Computed values

* interstitial carbon close to the interface of SiO2 with the (1-100) face of 4H-SiC, within the a-SiO2 film, 1.0 Å away from interface no. 2, (1 C, 3 Si)-coordinated at net charge +2, (1 C, 2 Si)-coordinated at net charge -2: HSE06 (remark: one site in one model) net spin magnetic moment in charge state +1 1 Bohr magnetons, shortest bond length of the C atom, to O, charge state +1 1.232 Å, IAO charge of the C atom, charge state +1 0.36 e, Hirshfeld spin population of the most spin-polarized atom, C, charge state +1 0.54 Bohr magnetons
* amorphous In-Ga-Zn oxide (In:Ga:Zn = 1:4:1), In atom (bonded to 5 O; 3.68 Å from the defect) at an O vacancy (charge +2; the missing O was bonded to 2 Ga and 1 Zn; nearest metals Ga at 1.9 Å, Zn at 2.1 Å, Ga at 2.6 Å, Ga at 3.4 Å and Ga at 3.4 Å): HSE06 on r²SCAN geometries (remark: such values missed their lab check, which had only other elements; a learned potential made the glass; includes a lasting rearrangement of the glass) ¹¹⁵In quadrupolar coupling constant C_Q -75 MHz
* amorphous In-Ga oxide (In:Ga = 1:1), In atom (neighbours O at 2.07, 2.12, 2.16, 2.33 and 2.40 Å; H at 1.81 Å; nearest metal Ga at 3.01 Å; 1.81 Å from the defect) at an O vacancy holding one H (charge -1; as H on metal; the missing O was bonded to 2 In and 1 Ga; nearest metals Ga at 1.5 Å, In at 1.8 Å, In at 2.3 Å, Ga at 3.0 Å and Ga at 3.3 Å): HSE06 on r²SCAN geometries (remark: such values missed their lab check, which had only other elements; a learned potential made the glass; it may ionize in a larger cell; metals trap two of the electrons, and in HSE06 such forms are almost never as stable as charge +1; the sign means little, as η is near 1) ¹¹⁵In quadrupolar coupling constant C_Q -199 MHz, asymmetry η_Q of the quadrupole coupling tensor 0.94
* Si3H8 adsorbed on Si-terminated NiSi2(111) precovered with 1.7 PF3 per nm², 1.15 nm² cell: rev-vdW-DF2 (remark: this method missed its lab check on clean surfaces) adsorbate binding energy (negative = attractive) -0.62 eV, change in adsorbate binding energy from the clean surface (positive = weakened, negative = strengthened) -0.09 eV
* (0001) face of bare titanium, ordered monolayer of the thiol C18H38S (R-SH → RS* + ½ H2, R = octadecyl), Γ = 3.85 molecules nm⁻², 2/cell: rev-vdW-DF2 (remark: r2SCAN+rVV10's magnetism here may be an artefact; without spin, though the layer may be magnetic) number of gauche dihedrals in the tail chains 0 per cell, average number of bonds formed with the substrate 4 per molecule, mean bonding distance between sulfur in the molecule and titanium in the surface 2.53 Å
* a single Co adatom on Ta(110) with Mg in a quarter of its top layer: r²SCAN+rVV10 (remark: this method missed its lab check on metal adatoms; functionals disagree on its spin; the added element's arrangement is assumed) ΔE_ads from the free atom (negative = exothermic) -4.595 eV
* Ga dangling bond (backed by two As and one O) with Ge in place of the Ga near the interface of Al2O3 on Ga-terminated GaAs(001), 0.7 Å inside GaAs from interface 1, the cation-terminated top GaAs (001) surface capped by Al2O3: HSE06 (remark: one site in one model) net spin magnetic moment in charge state 0 0.00 Bohr magnetons, shortest bond length of the Ge atom, to O, charge state 0 1.972 Å, IAO charge of the Ge atom, charge state 0 0.38 e
* 4H-silicon carbide, substitutional Nb on the Si site (NbSi), 4H polytype, charge -1, spin 1, on the quasi-cubic site of Si, about C3v symmetry, nucleus: Nb with 5 C at 2.08 to 2.78 Å, part of the defect and with the most spin: PBEsol on HSE06 geometries (remark: transition-metal guests' couplings missed their lab check; much of the isotropic part may be the PAW potential's error; the PAW potential put a test molecule's isotropic part far off; the orbital term is left out, and may be large) ⁹³Nb Fermi contact hyperfine coupling a_iso -61.6 MHz
* w-Al0.67Sc0.33N:(Si,C) with Si substituting 2.08% of cations and C substituting 2.08% of anions, cell relaxed to zero stress, single Al31Sc16SiCN47 SQS, lowest-energy polarization inversion path found with no imposed uniformity, 48 f.u.: HSE06 on r²SCAN+rVV10 geometries (remark: not checked against measurements) barrier height for polarization switching 54.5 meV per formula unit
* V2N (P-31m), Fe migration by the vacancy mechanism, on V's site, paired with a vacancy of V, rich limits set by the pure elements or spontaneous vacancies, ignoring other compounds: optB86b-vdW on r²SCAN geometries (remark: the same calculation in r2SCAN missed its lab check; diffusion in real samples may be far faster) E_a for diffusion, equilibrium c_v, V-rich 4.93 eV, E_a for diffusion, equilibrium c_v, N-rich 3.29 eV
* Rh(Me-amd)(CO)2 adsorbed on Rh(111) precovered with 1.9 Me-amd per nm², 1.57 nm² cell, Me-amd: N,N'-dimethylacetamidinate: RPBE//rev-vdW-DF2 (remark: the same calculation in rev-vdW-DF2 missed its lab check on clean surfaces; a ligand is bound by another atom than usual; it binds differently on the clean surface) change in adsorbate binding energy from the clean surface (positive = weakened, negative = strengthened) 0.97 eV
* fluorinated m-HfO2(001) with 7.6 bridging F/nm², B atom (bonded to 3 F, and to O of the surface) of intact adsorbed BF3, adsorbate coverage of 0.95 per nm²: HSE06 ΔSCF on r²SCAN+rVV10 geometries (remark: its lab check passed, but had no case like this; one of several forms of this termination; the surface is metastable, as it has a lower form) BE(B 1s) relative to E_vac of the surface prior to adsorption (single-line experimental calibration) 200.14 eV
* beta-gallium(III) oxide, Li–Ca defect pair (LiGa–CaGa), lowest-energy configuration for each charge state: r2SCAN (remark: not checked against measurements) Ω_rel for q = -1 with E_F at the valence-band maximum 10.9 Å^3, relaxation volume ΔV_rel of the -1 charge state, Fermi energy at the conduction band edge 3.7 Å^3, biaxial strain coefficient of the formation energy ((001) plane, tensile strain positive) in charge state -1, Fermi energy at the valence-band maximum -276 meV/%, ∂E_form/∂ε for [100] uniaxial loading with free lateral relaxation, tensile strain positive, charge -1, Fermi energy at the VBM -79 meV/%
* HZO (HfZrO4) (Pc, #7), N–Al defect pair (NO–AlHf), polar orthorhombic phase, Hf and Zr in alternate (001) planes, charge +3, spin 1/2, on the O site with 2 Hf and 1 Zr at a mean 2.11 Å, about C1 symmetry, nucleus: Hf with 7 O at 2.08 to 2.28 Å, 3.03 Å from the atom with the most spin: DD-PBE0 on HSE06 geometries site spin magnetisation (Voronoi-cell integration) 0.002 electrons
* a-LaAlO3, reaction La-O + H2 → La-H + H-O of one molecule with one La-O bond, reaction at one typical 2.64 Å bond, where the attacked La has 7 O ligands and the departing O binds 2 Al and 1 La at 92° and 113° to that bond: rev-vdW-DF2 on r²SCAN+rVV10 geometries (remark: barely checked against measurements; a learned potential made the glass; other bonds change too; probably about 0.2 eV too low, to judge by coupled cluster on molecules; the search is unsure in glasses with a metal; the attacked bond doesn't fully break) barrier height ΔE‡ relative to the infinitely separated molecule and glass 1.87 eV, activation energy relative to the molecule's lowest-energy state next to the bond 1.69 eV
* indium(III) nitride (InN), substitutional As on the N site (AsN), neutral defect, directionally averaged: r²SCAN + T-matrix and Boltzmann transport (remark: this method missed its lab check) defect concentration n_d that lowers κ_L by 10% at room temperature 5.2e+18 cm^-3, defect concentration n_d that lowers κ_L by 50% at room temperature 9.1e+19 cm^-3
* calcium fluoride (CaF2) (Fm-3m, #225), interstitial La diffusion, path: the lowest for long-range travel, charge +3: PBEsol (remark: not checked against measurements) lowest principal component of the activation elastic dipole tensor, transition state minus the orientation average of the ground state (positive if the crystal expands) 5.7 eV, intermediate principal component of the activation elastic dipole, saddle point minus orientation-averaged ground state (positive if it expands the crystal) 10.1 eV, max. principal value of the migration dipole tensor, transition state minus orientational average of the ground state (> 0 for expansion) 11.6 eV
* polar Pca2₁ ZrO2 containing Na on 6.25% of cation sites together with compensating O-site vacancies on 4.69% of O sites, at zero stress, single quasirandom Zr30Na2O61 supercell without domain walls, tensor axes: 1 long axis, 3 along P (P = 0 in fluorite): HSE06 (remark: not checked against measurements) d33 0.0 pm/V, d31 -1.7 pm/V, d32 -3.4 pm/V, d15 -0.4 pm/V, d24 7.4 pm/V, clamped-film piezoelectric coefficient d33,f along c -1.53 pm/V
* clean AlN(10-10) slab, band of the Al-O stretch of O bonded to Al and Mo (mixed with the Mo-O stretch of O bonded to Al and Mo; one mode per cell) at the reacting site after the step MoO2Cl2 → MoO2Cl* + Cl*, computational cell 0.9 nm² in area: rev-vdW-DF2 (remark: not checked against measurements; the product may have lower forms) IR band intensity per simulation cell (electric field along the surface normal) 12 km/mol
* NH2NH adsorbed on Ir(111) precovered with 3.1 acac per nm², 1.61 nm² cell, acac: acetylacetonate: rev-vdW-DF2 (remark: this method missed its lab check on clean surfaces; the layer rearranges into a higher form than its reference, and a lower one may exist; the layer has a lower arrangement that the search missed; the search may have missed a lower arrangement of the layer) formation energy relative to NH3(g) and H2(g) 1.04 eV
* H3PO4-induced splitting of Sn(OH)3-OSn(OH)3 (SnO2 model cluster) at its Sn–O bond under aqueous conditions, no explicit water beyond the model, etchant concentration 1 mol·L⁻¹, initial binding of the new group at the metal: r²SCAN-D4/SMD//B3LYP-D4 (remark: this method missed its lab check; the change with temperature is unreliable; the metal has fewer neighbors than in many solids, so may react far more easily than its film; the metal may hold too few waters; ωB97M-V's barriers on metals are below measured ones; forms with a further bridge, which can be much lower, were left out) log10 k (Eyring, per bond, k in s⁻¹, 80 °C, 1 M etchant) 6.3, log10 k (Eyring, per bond, k in s⁻¹, 160 °C, 1 M etchant) 7.5
* gaseous BiPh3, name: triphenylbismuth: binary-encounter-Bethe (BEB) theory on G0W0 levels//ωB97X-D3(BJ) (remark: not checked against measurements) ⟨σ_ion v⟩ for Maxwellian electrons at kT_e = 2 eV 2.2e-15 m³/s, ⟨σ_ion v⟩ for Maxwellian electrons at kT_e = 3 eV 1.5e-14 m³/s, ⟨σ_ion v⟩ for Maxwellian electrons at kT_e = 5 eV 8.1e-14 m³/s, ⟨σ_ion v⟩ for Maxwellian electrons at kT_e = 10 eV 3.7e-13 m³/s
* amorphous ternary oxide containing gallium and zinc in a mole ratio of 1 to 5, O atom (neighbours Ga at 1.81 Å (which has 4 O), Zn at 1.95 Å (4 O), Zn at 1.95 Å (4 O); 3.22 Å from the defect) at an O vacancy (charge 0; the missing O was bonded to 1 Ga and 3 Zn; nearest metals Zn at 1.4 Å, Zn at 1.8 Å, Zn at 1.9 Å, Ga at 3.0 Å and Zn at 3.4 Å): r2SCAN (remark: such values missed their lab check; a learned potential made the glass; includes a lasting rearrangement of the glass; the sign means little, as η is near 1) ¹⁷O quadrupolar coupling constant C_Q 5.43 MHz, asymmetry η_Q of the quadrupole coupling tensor 0.96
* EtCOOH adsorbed on Si(111), with one H on each top Si atom, molecularly adsorbed at 0.87 per nm²: rev-vdW-DF2//r²SCAN+rVV10 (remark: not checked against measurements) electronic adsorption energy ΔE_ads, exothermic negative -0.26 eV
* clean (110) surface of molybdenum, C atom (bonded to H, 2 C and Ru; one of 3 alike) of intact adsorbed (benzene)(1,3-cyclohexadiene)ruthenium, adsorbate coverage of 0.89 per nm²: RPBE ΔSCF on r²SCAN+rVV10 geometries (remark: not checked against measurements; partly dissociated, with a bond stretched by over 18%; a charge-transfer final state, so the main line may lie higher) core-level C 1s binding-energy shift (relative to C bonded to H, 2 C and Ru in gaseous Ru(C6H6)(chd), a weighted mean over 8 such atoms, after adding the adsorbate-free surface's work function) -0.88 eV
* mixed H/Cl-terminated Ge(111), made from the one-H-per-top-Ge-atom surface by replacing 2.4 H per nm² with Cl, reaction H(surface) + HCl(g) → Cl(surface) + H2(g), periodic surface cell, 1.25 nm² in area: rev-vdW-DF2//r²SCAN+rVV10 (remark: r2SCAN+rVV10 missed its lab check on metals) mean differential reaction energy over the range from zero to this coverage -0.76 eV, mean differential reaction energy over the coverage step from 0.8 per nm² to this coverage -0.75 eV
* aqueous cleavage of the Si-O bond of Si((CH2)3NH2)(OH)2-OSiH3 (a cluster model of a low-k film or a silane's monolayer) by water (helped by H3PO4), with 3 extra explicit water molecules and 1 M etchant, via an associative route: r²SCAN-D4/SMD//B3LYP-D4 (remark: this method missed its lab check) Gibbs energy of activation at 25 °C taken as the largest increase from the reactants or any preceding minimum 64.0 kJ/mol, log10 k (Eyring, per bond, k in s⁻¹, 25 °C, 1 M etchant) 1.6
* tetragonal SnO2 (P42/mnm) with 2.08% of the O atoms replaced by I (1.1×10²¹ cm⁻³), supercell with periodic neutral dopants, lattice constants from r2SCAN for the undoped host, m site, no spin-orbit: HSE06 on r²SCAN geometries (remark: not checked against measurements; another form is close in energy, and other methods may prefer it) computed mean energy of the I p level in the gap above the valence band edge 0.44 eV, computed bottom of the I p level in the gap, above the valence band edge 0.29 eV, computed E_top(I p gap level) − E_VBM 0.58 eV, occupation of the in-gap I p state 100 %, projected weight on I of the I p-orbital gap state 31 %
* a single Mn adatom on V(110): PBEsol (remark: the same calculation in r2SCAN+rVV10 missed its lab check on metal adatoms; functionals disagree on its spin) ΔE_ads from the free atom (negative = exothermic) -3.776 eV
* iridium monosilicide (IrSi) (Pnma, #62), Cu impurity, rich limits from the elemental reference phases or the onset of spontaneous vacancy formation, neglecting secondary compound phases: optB86b-vdW on r²SCAN geometries (remark: the same calculation in r2SCAN missed its lab check) activation energy for Si-vacancy-mediated diffusion at equilibrium under Ir-rich conditions, referenced to the most stable site 3.19 eV, Q (V_Si mechanism, equilibrium, Si-rich, from the most stable site) 7.08 eV
* tetragonal germania, substitutional Au on the Ge site (AuGe), charge -1, spin 1, about D2h symmetry, nucleus: Ge with 6 O at 1.81 to 1.92 Å, 3.47 Å from the atom with the most spin, mean of 4 alike: HSE06 (remark: the isotropic part lacks core polarization) isotropic component of the germanium-73 hyperfine tensor -3.22 MHz, anisotropic ⁷³Ge hyperfine coupling constant b (A∥ = a + 2b) -0.20 MHz
* gaseous GeCl2(py), name: dichloro(pyridine)germanium: binary-encounter-Bethe (BEB) theory on G0W0 levels//ωB97X-D3(BJ) (remark: not checked against measurements) σ_ion (total, electron impact, 10 eV) 0.246 Å², σ_ion (total, electron impact, 12 eV) 1.53 Å², σ_ion (total, electron impact, 15 eV) 4.74 Å², σ_ion (total, electron impact, 20 eV) 10.1 Å², σ_ion (total, electron impact, 30 eV) 17.5 Å², σ_ion (total, electron impact, 50 eV) 23.2 Å²